DFT results

AuY₂Si₃ (Fmmm) was studied in r2SCAN meta-GGA, where its shear modulus equals 66 GPa and its Young's modulus equals 165 GPa. MnMgAg₂O₄ (P2/c) was studied in r2SCAN meta-GGA, where its shear modulus equals 47 GPa and its Young's modulus equals 127 GPa. Within DFT (PBEsol), PdAsSe (P213) is found to have a shear modulus of 40 GPa and a Young's modulus of 108 GPa. Within r2SCAN meta-GGA, SnBaTl₂Te₄ (I-42m) is found to have a shear modulus of 5 GPa and a Young's modulus of 14 GPa. Within r2SCAN meta-GGA, Sr₆ScAlB₆O₁₈ (R-3) is found to have a shear modulus of 55 GPa and a Young's modulus of 139 GPa. TmNi3Ga2 (P6/mmm) was studied in r2SCAN meta-GGA, where its shear modulus equals 71 GPa and its Young's modulus equals 182 GPa. Within r2SCAN meta-GGA, Hf3ZnO (Cmcm) is found to have a shear modulus of 88 GPa and a Young's modulus of 224 GPa. Within r2SCAN meta-GGA, Ga₃ZrY (Cmcm) is found to have a shear modulus of 69 GPa and a Young's modulus of 166 GPa. BaSnP₂O₈ (C2/m) was studied in r2SCAN+rVV10, where its shear modulus equals 43 GPa and its Young's modulus equals 107 GPa. Hg₁₀Pt₃Cs₄ (I4/mmm) was studied in r2SCAN meta-GGA, where its shear modulus equals 10 GPa and its Young's modulus equals 28 GPa. Within r2SCAN meta-GGA, Sn₆CoY₂ (Cmmm) is found to have a shear modulus of 45 GPa and a Young's modulus of 111 GPa. CdIn4Sb4Se (R3m) was studied in r2SCAN+rVV10, where its shear modulus equals 21 GPa and its Young's modulus equals 54 GPa. Within r2SCAN meta-GGA, ZrRh (Cmcm) is found to have a shear modulus of 55 GPa and a Young's modulus of 150 GPa. Within r2SCAN meta-GGA, Pt₂TiMg (Fm-3m) is found to have a shear modulus of 31 GPa and a Young's modulus of 89 GPa. SnZrTe (P4/nmm) was studied in r2SCAN+rVV10, where its shear modulus equals 61 GPa and its Young's modulus equals 150 GPa. ZrNi4As2 (P42/mnm) was studied in r2SCAN meta-GGA, where its shear modulus equals 72 GPa and its Young's modulus equals 192 GPa.